Ni2PtCo3Mn2 (space group Pmm2) by DFT (PBEsol) -> average DOS within approximately ±0.2 eV of the Fermi level 1.436 states/eV per atom, spin polarization ratio near the Fermi energy 47.83 %, shear modulus (VRH average) 124.4 GPa, Young's modulus E in the Hill approximation 317.5 GPa, maximum site-projected spin moment 2.602 μ_B, Poisson's ratio ν_H in the Hill approximation 0.276
IrSb (space group F-43m) by HSE06 hybrid DFT -> average DOS within approximately ±0.2 eV of the Fermi level 0.496 states/eV per atom, mean magnitude of the group velocity on the Fermi surface 8.725 10⁵ m/s